Calculated properties

compound & system & method & remark & result \\
\hline
dehydrated amorphous SiO$_2$ with strained, exposed Si sites and 1.4 free OH/nm² & Si atom (bonded to 2 N and 2 C) of intact adsorbed SiMe2(NMe2)2, adsorption density 0.69 nm⁻² & HSE06 ΔSCF on r2SCAN+rVV10 geometries & not checked against measurements; one small patch, and a learned potential made the glass; the surface is metastable, as it has a lower form & Si 2p3/2 core-electron binding energy shift (ΔCEBE) relative to Si attached to 2 N and 2 C in gaseous (Me2N)2SiMe2 1.52 eV \\
bare NiSi(010), in the setting Pnma, whose b is the shortest axis & Si atom (in H7NSi3; bonded to 2 H and N, and to Si and Ni of the surface) of reacted trisilylamine (split into H7NSi3 (on Ni and Si), H (on Si) and H (on Ni)), coverage 0.89 per nm² & r2SCAN ΔSCF on r2SCAN+rVV10 geometries & not checked against measurements; the thin slab distorts; the surface is metastable, as it has a lower form; other products may be lower & chemical shift of the silicon 2p3/2 binding energy relative to silicon bound to 3 H and N in SiH$_3$(NSi$_2$H$_6$) vapour, after adding the work function that the surface has before adsorption -1.77 eV; initial-state part of the Si 2p3/2 shift (relative to Si bonded to 3 H and N in gaseous SiH3(NSi2H6), after adding the adsorbate-free surface's work function) 1.34 eV; final-state (screening) part of the Si 2p3/2 shift (relative to Si bonded to 3 H and N in gaseous SiH3(NSi2H6), after adding the adsorbate-free surface's work function) -3.11 eV \\
bare RuAl(110) & Si atom (bonded to 2 H and 2 I) of intact adsorbed SiH2I2, coverage 1.00 per nm² & PBEsol ΔSCF on r2SCAN+rVV10 geometries & not checked against measurements; at best metastable, as a reacted form is lower & Si 2p3/2 XPS chemical shift vs. Si bonded to 2 H and 2 I in SiH$_2$I$_2$ vapor with the adsorbate-free surface's work function added -2.09 eV \\
clean GaN(10$\bar{1}$0) & Si atom (in C4H12NSi; bonded to 2 C and N, and to N of the surface) of reacted SiMe3(NMe2) (split into C4H12NSi (on Ga and N) and CH3 (on Ga)), adsorption density 1.01 nm⁻² & PBEsol ΔSCF on r2SCAN+rVV10 geometries & not checked against measurements; other products may be lower & chemical shift of the silicon 2p3/2 binding energy relative to Si with one N and 3 C neighbours in N,N-dimethyltrimethylsilylamine vapour 0.51 eV \\
bare (0001) surface of α-Al$_2$O$_3$ & Si atom (in C3H9Si; bonded to 3 C, and to O of the surface) of the adsorbed product of the step SiMe3Cl → SiMe3* + Cl*, adsorption density 0.73 nm⁻² & PBEsol ΔSCF on r2SCAN+rVV10 geometries & not checked against measurements; the product may have lower forms & ΔBE(Si 2p3/2) vs. Si bonded to 3 C and 1 Cl in Me3SiCl(g) -1.00 eV \\
hydroxylated monoclinic HfO2(-111), with 2.3 terminal OH and 2.3 bridging OH per nm² & Si atom (in SiH3; bonded to 3 H, and to 2 O of the surface) of reacted SiH3Cl (split into SiH3 (on Hf and O) and Cl (on Hf)), coverage 0.76 per nm² & HSE06 ΔSCF on r2SCAN+rVV10 geometries & not checked against measurements; other products may be lower & Si 2p3/2 photoelectron binding-energy shift ΔE$_b$, taking Si bonded to 3 H and Cl in gaseous SiH$_3$Cl as zero -1.35 eV \\
bare amorphous InGaZnO$_4$ substrate & Si atom (in a molecule with no bond to the surface; bonded to 3 H and Si; one of 2 alike) of intact adsorbed Si2H6, adsorption density 0.86 nm⁻² & r2SCAN ΔSCF on r2SCAN+rVV10 geometries & not checked against measurements; one small patch, and a learned potential made the glass; at best metastable, as a reacted form is lower & Si 2p3/2 XPS chemical shift referenced to the Si atom bonded to Si and 3 H in the free Si$_2$H$_6$ molecule -0.65 eV; initial-state contribution to the Si 2p3/2 core-level shift relative to Si bonded to 3 H and Si in gas-phase Si$_2$H$_6$ 0.67 eV; core-hole screening contribution to the Si 2p3/2 binding energy shift with respect to Si bound to 3 H and another Si in gaseous Si$_2$H$_6$ -1.32 eV \\
Si(111) with a full monolayer of H, one bound to each top Si atom & Si atom (in C3H9Si; bonded to 3 C, and to Si of the surface) of the adsorbed product of the step Si-H* + SiMe3(NMe2) → Si-SiMe3* + HNMe2, adsorption density 0.87 nm⁻² & r2SCAN ΔSCF on r2SCAN+rVV10 geometries & not checked against measurements; the product may have lower forms & chemical shift of the silicon 2p3/2 binding energy relative to Si with one N and 3 C neighbours in N,N-dimethyltrimethylsilylamine vapour -1.29 eV; initial-state part of the Si 2p3/2 shift (relative to Si bonded to N and 3 C in gaseous SiMe3(NMe2)) 0.65 eV; final-state (screening) part of the Si 2p3/2 shift (relative to Si bonded to N and 3 C in gaseous SiMe3(NMe2)) -1.94 eV \\
bare Rh(111) & Si atom (bonded to 2 Cl, and to 3 Rh of the surface) of intact adsorbed SiCl2, coverage 1.01 per nm² & r2SCAN ΔSCF on r2SCAN+rVV10 geometries & not checked against measurements; at best metastable, as a reacted form is lower & ΔE$_B$(Si 2p3/2) relative to Si bound to 2 Cl in SiCl$_2$(g), with the adsorbate-free work function φ added to the Fermi-referenced E$_B$ -3.80 eV; initial-state Si 2p3/2 binding energy shift (vs. Si bound to 2 Cl in gaseous SiCl$_2$, work function of the adsorbate-free surface added) -0.11 eV; screening contribution to the Si 2p3/2 binding energy shift with respect to Si bound to 2 Cl in gaseous SiCl$_2$, with the work function of the adsorbate-free surface added -3.69 eV \\
bare Ir(111) & Si atom (in Cl2Si; bonded to 2 Cl, and to 3 Ir of the surface) of reacted Si2Cl6 (split into Cl2Si (on Ir), Cl3Si (on Ir) and Cl (on Ir)), coverage 0.98 per nm² & PBEsol ΔSCF on r2SCAN+rVV10 geometries & not checked against measurements; other products may be lower & Si 2p3/2 core-level shift relative to Si bonded to 3 Cl and one Si in gas-phase Si$_2$Cl$_6$ after adding the work function of the adsorbate-free surface -2.91 eV \\
bare (001) surface of C54-TiSi$_2$ & Si atom (bonded to 3 H, and to Si and Ti of the surface) of intact adsorbed Si2H6, adsorption density 0.64 nm⁻² & r2SCAN ΔSCF on r2SCAN+rVV10 geometries & not checked against measurements; the thin slab distorts; the surface is metastable, as it has a lower form; partly dissociated, with a bond stretched by over 18%; at best metastable, as a reacted form is lower & Si 2p3/2 core-level shift relative to Si bonded to 3 H and one Si in gas-phase Si$_2$H$_6$ after adding the work function of the adsorbate-free surface -2.87 eV; Si 2p3/2 core-level shift in the initial-state approximation (referenced to Si bonded to 3 H and Si in gas-phase Si$_2$H$_6$, with the pre-adsorption work function added) 0.18 eV; final-state effect on the silicon 2p3/2 core-level shift from silicon bonded to 3 H and another Si in an isolated Si$_2$H$_6$ molecule after vacuum-level alignment with the adsorbate-free surface's work function -3.05 eV \\
Cu(111) (clean surface) & Si atom (in Cl2HSi; bonded to H and 2 Cl, and to 3 Cu of the surface) of reacted SiHCl3 (split into Cl2HSi (on Cu) and Cl (on Cu)), adsorption density 1.14 nm⁻² & r2SCAN ΔSCF on r2SCAN+rVV10 geometries & not checked against measurements; other products may be lower & Si 2p3/2 core-level shift relative to Si bonded to H and 3 Cl in gas-phase SiHCl$_3$, with the work function of the adsorbate-free surface added -3.86 eV; initial-state part of the Si 2p3/2 shift (relative to Si bonded to H and 3 Cl in gaseous SiHCl3, after adding the adsorbate-free surface's work function) -0.62 eV; final-state (screening) part of the Si 2p3/2 shift (relative to Si bonded to H and 3 Cl in gaseous SiHCl3, after adding the adsorbate-free surface's work function) -3.24 eV \\
β-Si3N4(0001) with 6.0 NH2 and 6.0 NH per nm² & Si atom (bonded to 2 Cl, and to N of the surface) of intact adsorbed SiCl2, coverage 0.67 per nm² & r2SCAN ΔSCF on r2SCAN+rVV10 geometries & not checked against measurements; at best metastable, as a reacted form is lower & ΔE$_B$(Si 2p3/2) relative to Si bound to 2 Cl in SiCl$_2$(g) -3.99 eV; Si 2p3/2 XPS shift due to initial-state effects, relative to Si with 2 bonded Cl neighbors in SiCl$_2$ vapor -2.51 eV; final-state component ΔE$_{final}$ of the Si 2p3/2 shift from Si bonded to 2 Cl in SiCl$_2$ gas -1.48 eV \\
Ge(100)-(2×1), with one OH and one H on each dimer, and every OH on the same side of the row & Si atom (in SiH3; bonded to 3 H, and to O of the surface) of the adsorbed product of the step O-H* + SiH3(NiPr2) → O-SiH3* + HNiPr2, coverage 0.78 per nm² & PBEsol ΔSCF on r2SCAN+rVV10 geometries & not checked against measurements; the product may have lower forms & Si 2p3/2 photoelectron binding-energy shift ΔE$_b$, taking Si bonded to 3 H and N in gaseous SiH$_3$(NiPr$_2$) as zero -0.84 eV \\
Mo(110) (clean surface) & Si atom (bonded to 4 Mo of the surface) of reacted SiH2I2 (split into Si (on Mo), 2 × H (on Mo) and 2 × I (on Mo)), adsorption density 0.89 nm⁻² & RPBE ΔSCF on r2SCAN+rVV10 geometries & not checked against measurements; other products may be lower & Si 2p3/2 XPS chemical shift vs. Si bonded to 2 H and 2 I in SiH$_2$I$_2$ vapor with the adsorbate-free surface's work function added -5.14 eV \\
Ru(0001) (clean surface) & Si atom (bonded to N and 3 C; one of 2 alike) of intact adsorbed SiMe3(NHSiMe3), adsorption density 0.99 nm⁻² & RPBE ΔSCF on r2SCAN+rVV10 geometries & not checked against measurements; at best metastable, as a reacted form is lower & core-level Si 2p3/2 binding-energy shift (relative to Si bonded to N and 3 C in gaseous SiMe3(NHSiMe3), after adding the adsorbate-free surface's work function) -0.41 eV \\
pristine ($\bar{1}$11) facet of m-ZrO$_2$ & Si atom (in F3Si; bonded to 3 F, and to O of the surface) of reacted SiF4 (split into F3Si (on O and Zr) and F (on Zr)), adsorption density 0.75 nm⁻² & PBEsol ΔSCF on r2SCAN+rVV10 geometries & not checked against measurements; other products may be lower & ΔE$_B$(Si 2p3/2) relative to Si bound to 4 F in SiF$_4$(g) -2.43 eV \\